Relaxed structures from a DFT study of gaseous Fe(CO)4(N2); name: tetracarbonyl(dinitrogen)iron

They can include metastable forms and fragments. An ion may have rearranged or come apart. Learned potentials proposed many of the starting structures.

The neutral form of Fe(CO)4(N2) (4 C, 1 Fe, 2 N and 4 O atoms, singlet), relaxed in ωB97X-D3(BJ):
11
pbc="F F F"
Fe -0.002 0 -0.001
C -0.491 1.253 1.221
O -0.77 2.039 1.997
C 0.647 0.517 -1.617
O 1.079 0.844 -2.619
C -0.102 -1.766 0.419
O -0.138 -2.871 0.694
C 1.662 0.038 0.655
O 2.719 0.062 1.072
N -1.794 -0.045 -0.71
N -2.81 -0.07 -1.112

The cation of Fe(CO)4(N2) (4 C, 1 Fe, 2 N and 4 O atoms, charge +1, doublet), relaxed in ωB97X-D3(BJ):
11
pbc="F F F"
Fe 0.061 -0.118 0.325
C -1.601 0.5 1.005
O -2.58 0.861 1.418
C 1.771 -0.832 -0.093
O 2.782 -1.259 -0.327
C 0.885 1.49 0.913
O 1.371 2.434 1.272
C -0.716 -1.822 0.007
O -1.173 -2.832 -0.167
N -0.306 0.605 -1.672
N -0.494 0.972 -2.681

The anion of Fe(CO)4(N2) (4 C, 1 Fe, 2 N and 4 O atoms, charge -1, doublet), relaxed in ωB97X-D3(BJ):
11
pbc="F F F"
Fe 0.075 0.373 0.726
C 0.626 1.107 2.255
O 1.041 1.567 3.235
C -0.38 1.435 -0.626
O -0.637 2.091 -1.547
C -0.727 -1.213 0.771
O -1.208 -2.268 0.754
C 1.645 -0.161 0.112
O 2.671 -0.513 -0.291
N -2.071 -1.083 -2.58
N -1.035 -1.337 -2.809
